Simulation summary

1. sinoite (disilicon dinitride oxide), C_{N}, charge 0, spin 1/2, about C1 symmetry, nucleus: O with 2 Si at 1.62 Å, 2.76 Å from the atom with the most spin: HSE net p-electron spin within the atom's projector augmented-wave sphere 0.014 electrons
2. amorphous In-Zn mixed oxide with a molar In-to-Zn ratio of 1:1, Zn atom (neighbours O at 1.97, 1.99, 2.13 and 2.17 Å; H at 1.76 Å; nearest metal Zn at 2.92 Å; 1.76 Å from the defect) at interstitial H (charge 0; as H on metal; nearest metals Zn at 1.7 Å, Zn at 1.8 Å, In at 3.0 Å, In at 3.1 Å and Zn at 3.2 Å): r²SCAN (remark: a learned potential made the glass; the structure isn't a minimum in HSE06; the isotropic part lacks core polarization; this form is never the stable one in HSE06) contact hyperfine coupling to the Zn-67 nucleus -25.5 MHz, principal ⁶⁷Zn hyperfine coupling constant of smallest magnitude -7.8 MHz, ⁶⁷Zn hyperfine coupling Ayy (intermediate-magnitude principal value) -27.5 MHz, principal value of A(⁶⁷Zn) with the largest magnitude -41.2 MHz
3. Ru (0001), bare, reaction [C5H6O2]H* + Ru(EtCp)(NC4H4) → [C5H6O2]Ru(NC4H4)* + EtCpH (Ru(EtCp)(NC4H4) = (ethylcyclopentadienyl)(pyrrolyl)ruthenium) at a full inhibitor layer of acetylacetone (enol) (bound by Hacac → C5H7O2* + ½ H2; 2.5 per nm²), 1.57 nm² surface unit cell, gas-phase pressure of 10 Pa: transition-state theory on optB88-vdW//r2SCAN+rVV10 (remark: not checked against measurements; from a constrained structure, not a true saddle; with estimated vibrations) log k (base 10, k in s⁻¹) for the surface reaction from the adsorbed state at 250 °C -22.6
4. bare Si(100) p(2×2) surface with tilted dimers, N atom (in C4H10N; bonded to 2 C, and to Si of the surface) of reacted SiH3(NEt2) (split into SiH3 (on Si) and C4H10N (on Si)), coverage = 0.85/nm2: r2SCAN ΔSCF on r2SCAN+rVV10 geometries (remark: not checked against measurements; other products may be lower) core-level N 1s binding-energy shift (relative to N bonded to 2 C and Si in gaseous SiH3(NEt2)) -0.99 eV, initial-state part of the N 1s shift (relative to N bonded to 2 C and Si in gaseous SiH3(NEt2)) 1.00 eV, final-state (screening) part of the N 1s shift (relative to N bonded to 2 C and Si in gaseous SiH3(NEt2)) -1.99 eV
5. hydroxylated m-ZrO2(-111), bridging OH coverage 4.5 nm⁻², reaction [C4H9S]* + Ru(EtCp)2 → EtCp* + [C4H9S]Ru(EtCp)* (Ru(EtCp)2 = bis(ethylcyclopentadienyl)ruthenium) at a full inhibitor layer of butanethiol (bound by BuSH + OH* → C4H9S* + H2O; 3.0 per nm²), less one molecule per cell,, 1.33 nm² surface unit cell, gas-phase pressure of 10 Pa: transition-state theory on optB88-vdW//r2SCAN+rVV10 (remark: not checked against measurements; from a constrained structure, not a true saddle; with estimated vibrations) log k (base 10, k in s⁻¹) for the surface reaction from the adsorbed state at 250 °C -6.9
6. bare TiN(100), reaction Hthd → C11H19O2* + H* (by C-H scission, with the H going to the surface's N; Hthd = 2,2,6,6-tetramethyl-3,5-heptanedione (enol)), 1.78 nm² cell: optB88-vdW//r2SCAN+rVV10 (remark: not checked against measurements) reaction energy from the separated reactants to the adsorbed products -0.17 eV
7. wurtzite AlN with 33.3% Lu on the cation sublattice, (0001) film, εxx = εyy = -2%, single SQS cell (Al32Lu16N48), single ferroelectric domain: r2SCAN+rVV10 (remark: not checked against measurements) elastic modulus C11 298 GPa, elastic modulus C12 151 GPa, elastic modulus C13 133 GPa, elastic modulus C33 270 GPa, elastic modulus C44 73 GPa
8. tetragonal La1 Ni2 Sn2 [P4/nmm], at the r2SCAN equilibrium geometry: r2SCAN + Boltzmann transport with a constant relaxation time (remark: this method missed its lab check on Hall coefficients for a constant mean free path) ordinary RH (B ∥ a, B → 0, 295 K) 2.88 ×10⁻¹⁰ m³/C, ordinary weak-field Hall coefficient at 295 K with the field along the c axis (negative for electron-like carriers) -1.17 ×10⁻¹⁰ m³/C, direction-averaged ordinary low-field Hall coefficient RH at 295 K (negative for electrons) 1.53 ×10⁻¹⁰ m³/C
9. one Hf atom on a free-standing pristine ZrS2 monolayer with the octahedral 1T structure, where the atom settles on the sheet: r2SCAN+rVV10 (remark: this method missed its lab check) out-of-plane distance from the centre plane of the sheet 2.44 angstrom
10. alpha-cristobalite SiO2(101) with 4.9 surface NH2 sites/nm², aniline adsorbed, surface cell area 1.63 nm²: transition-state theory on ωB97M-V//r2SCAN+rVV10 (remark: not checked against measurements; the slab has a lower form; the surface is metastable, as it has a lower form) Arrhenius activation energy Ea,des for desorption of the intact molecule, T = 250 °C 0.64 eV, log10 of the rate constant for non-dissociative desorption in s⁻¹ at 150 °C 9.4, log10 of the rate constant for non-dissociative desorption in s⁻¹ at 250 °C 10.9, log10 of the rate constant for non-dissociative desorption in s⁻¹ at 350 °C 11.8, log10 of the rate constant for non-dissociative desorption in s⁻¹ at 450 °C 12.5
11. tetragonal barium metatitanate, Si_{Ba}: DD-RSH-CAM (remark: the perfect host is probably unstable at 0 K; a further charge may be stable) maximum stable charge state 2 e, lowest thermodynamically stable charge state 0.00 e
12. elementary step CH3C(O)O* + O* → CH2C(O)O* + OH* on Rh(111): rev-vdW-DF2 (remark: not checked against measurements) reaction energy at infinite separation of the adsorbed species 0.66 eV
13. amorphous InGaZnO4 quenched at 270 K/ps, Zn atom (bonded to 4 O; 2.85 Å from the defect) at an O vacancy holding one H (charge +1; as H on metal; the missing O was bonded to 2 In and 1 Ga; nearest metals Ga at 1.9 Å, In at 2.3 Å, In at 2.6 Å, Zn at 2.8 Å and In at 3.1 Å): r²SCAN (remark: such values missed their lab check; a learned potential made the glass) ⁶⁷Zn quadrupolar coupling constant C_Q 24.0 MHz, η (EFG) 0.59
14. amorphous mixed oxide of indium, gallium and zinc in the atomic proportions 1:1:4, O atom (bonded to 1 In and 3 Zn; 3.97 Å from the defect) at an O vacancy (charge 0; the missing O was bonded to 1 In, 1 Ga and 1 Zn; nearest metals Ga at 1.4 Å, In at 1.8 Å, Zn at 2.5 Å, In at 3.5 Å and In at 3.5 Å): r²SCAN (remark: not checked against measurements; a learned potential made the glass; with the core hole its sign may differ) initial-state O 1s core-level binding energy shift relative to the O average in the defect-free film -0.03 eV, defect-induced initial-state shift in the O 1s binding energy of the same atom -0.07 eV
15. H + Ga system (two neutral atoms in free space), lowest-energy state found, with respect to the isolated atoms: scalar-relativistic Hartree-Fock (remark: not checked against measurements) E_int at R = 0.05 Å 6095.2 eV, E_int at R = 0.07 Å 3831.1 eV, E_int at R = 0.1 Å 2254.2 eV, E_int at R = 0.125 Å 1580.8 eV, E_int at R = 0.15 Å 1160.0 eV, E_int at R = 0.2 Å 672.5 eV
16. HfO2 [Pca21], Ti on Hf's site next to a vacancy of O, in its lowest form at each charge: HSE (remark: the supercell may bias an open shell's anisotropy; not checked against measurements) lowest of the three principal elastic dipole components, charge -1, Fermi level pinned to the VBM (positive = lattice dilation) -5.4 eV, median eigenvalue of Pij for q = -1 and EF = Ev (positive = lattice expansion) -4.3 eV, maximum eigenvalue of the elastic dipole tensor Pij for q = -1 and EF = E_VBM (positive = expansive) 0.1 eV